Calculated properties

We ran HSE06 on r2SCAN+rVV10 geometries on AlN (wurtzite), In content 16.7% and Gd content 16.7% of cation sites (stress-free, one quasi-random Al32In8Gd8N48 cell) (remark: this method missed its lab check; 4f levels left out) and found that its theoretical band gap (counting any defect levels) is 3.31 eV.
We ran r²SCAN on diffusion of interstitial Mo in 3C-SiC (space group F-43m) (path: the lowest for long-range travel, charge 0) (remark: not checked against measurements) and found that its lowest principal value of the saddle's elastic dipole less the ground state's orientation average (positive if it expands the crystal) is -7.2 eV, its middle principal value of the saddle's elastic dipole less the ground state's orientation average (positive if it expands the crystal) is -1.0 eV and its highest principal value of the saddle's elastic dipole less the ground state's orientation average (positive if it expands the crystal) is 11.7 eV.
When NH3* dissociation to NH2* + H* on Cl/Ru(0001) with 6.9 Cl atoms/nm² (1.02 nm² cell) is calculated with rev-vdW-DF2 (remark: not checked against measurements), the reaction energy (each species adsorbed separately) is 0.72 eV.
When an O atom (bonded to 1 In and 3 Zn; 3.81 Å from the defect) at an O vacancy with one H 2.9 Å away (charge -1; as H on metal; the missing O was bonded to 4 Zn; the metals nearest to the vacant site are Zn at 1.5 Å, Zn at 1.6 Å, Zn at 1.8 Å, Zn at 2.3 Å and Zn at 3.2 Å) in a-In-Zn-O (cation ratio In:Zn = 1:2) is calculated with HSE06 on r2SCAN geometries (remark: such values missed their lab check; a learned potential made the glass; it may ionize in a larger cell; metals trap two of the electrons, and in HSE06 such forms are almost never as stable as charge +1; the sign means little, as η is near 1), the quadrupole coupling C_Q of ¹⁷O is 2.87 MHz.
When the ligand transfer F* + Hhfac → hfac* + HF, which hands hfac to the added Zn atom (originally bonded to 5 F) on ZnF2(110) with one added ZnF2 unit (1.65 nm² cell) is calculated with HSE06-D3(BJ)//r2SCAN+rVV10 (remark: not checked against measurements), the adsorption energy before reaction (negative if bound) is -1.25 eV, the reaction energy (from the separated reactants to the separated products) is -0.83 eV, the reaction energy (from the separated reactants to the adsorbed products, before desorption) is -1.15 eV and the desorption energy of the gaseous product is 0.32 eV.
We ran DD-r2SCAN on Ga on Ge's site next to interstitial Li in diamond-cubic Ge (space group Fd-3m) (in its lowest form at each charge) and found that its lowest principal value of the elastic dipole (positive if it expands the crystal) (charge 0) is 3.2 eV, its middle principal value of the elastic dipole (positive if it expands the crystal) (charge 0) is 3.2 eV and its highest principal value of the elastic dipole (positive if it expands the crystal) (charge 0) is 3.8 eV.
When the aqueous conversion of [Bi(C2H8N2)2(H2O)4]³⁺ (distorted dodecahedral, singlet, ligand bound by 4 amine N) to [Bi(C2H8N2)(C2H9N2)(OH)(H2O)2]³⁺ (pentagonal pyramidal, singlet, ligand bound by 3 amine N, protonated at amine N) (balanced by liquid water; ligand, in any protonation state: ethylenediamine) is calculated with LC-ωPBE-D3(BJ)/SMD//B3LYP-D4 with no outer waters (remark: not checked against measurements), the standard Gibbs energy change at 25 °C is -10.4 kJ/mol.
We ran r²SCAN on an In atom (bonded to 6 O at 2.04 to 2.37 Å) in a-In-Zn-O (cation ratio In:Zn = 2:1) (defect-free, quenched sample 8) (remark: such values missed their lab check, which had only other elements; a learned potential made the glass) and found that its quadrupole coupling C_Q of ¹¹⁵In is -297 MHz and its field-gradient asymmetry η is 0.37.
We ran LAK on r2SCAN geometries on a Ga atom (neighbours O at 1.85, 1.85 and 1.87 Å; H at 1.54 Å; nearest metal Ga at 3.04 Å; 1.54 Å from the defect) at an O vacancy holding one H (charge -1; as H on metal; the missing O was bonded to 1 In and 2 Ga; nearest metals Ga at 1.6 Å, Ga at 2.0 Å, In at 2.2 Å, Ga at 3.3 Å and Ga at 3.3 Å) in amorphous In-Ga oxide (In:Ga = 1:5) (remark: such values missed their lab check; a learned potential made the glass; metals trap two of the electrons, and in HSE06 such forms are almost never as stable as charge +1) and found that its quadrupole coupling C_Q of ⁷¹Ga is -21.9 MHz and its field-gradient asymmetry η is 0.40.
When a free-standing (111) nanofilm (thickness 1.93 nm) of TaC (space group Fm-3m) (15 atomic layers, both faces Ta-terminated, 300 K, current along [1-21]) is calculated with PBEsol + non-self-consistent spin-orbit coupling on rescaled r2SCAN geometries (remark: not checked against measurements), the ballistic conductance per width is 13.0 G₀/nm, the ballistic conductance per cross-sectional area is 0.522 ×10¹⁵ S/m², the ratio to the bulk's ballistic conductance per area is 0.470 and the ratio to the bulk's conductivity (at the same constant relaxation time) is 0.257.
When an O atom (bonded to 2 Ga and 1 Zn at 1.83 to 1.97 Å) in a-Ga-Zn-O (cation ratio Ga:Zn = 1:1) (defect-free, quenched sample 7) is calculated with HSE06 on r2SCAN geometries (remark: such values missed their lab check; a learned potential made the glass), the quadrupole coupling C_Q of ¹⁷O is 5.91 MHz.
When the reaction Pd(PEt3)2* + 2 Cl* → Pd vacancy + PdCl2(PEt3)2(g) at a top Pd atom (originally bonded to 4 Cl) on α-PdCl2(110) (1.55 nm² cell) is calculated with RPBE//r2SCAN+rVV10 (remark: not checked against measurements), the desorption energy of the etch product is -0.39 eV.